Calculated properties

| compound | case | method | remark | result |
|---|---|---|---|---|
| an O dangling bond (backed by one Al) near the interface of amorphous Al2O3 on monolayer WSe2 | 1.1 Å into the amorphous Al2O3 from interface 2, total charge 0, reaction: O-H → bare O + H on a nearby anion | HISS | one path at one site in one model; not checked against measurements | ETS − EIS 1.05 eV; barrier height for the reverse reaction 0.22 eV; ΔE_rxn 0.83 eV |
| hydroxylated α-cristobalite SiO2(101) (single silanols, 4.9 OH/nm²) | reaction O-H* + SiMe4 → O-SiMe3* + CH4 (first ligand exchange), slab area 1.63 nm² per cell | transition-state theory on rev-vdW-DF2//r²SCAN+rVV10 | r2SCAN+rVV10 missed its lab check on barriers | log10 of the first-order rate constant in s⁻¹ for barrier crossing from the adsorbed state at 300 °C -3.4; log10 of the first-order rate constant in s⁻¹ for barrier crossing from the adsorbed state at 400 °C -1.2 |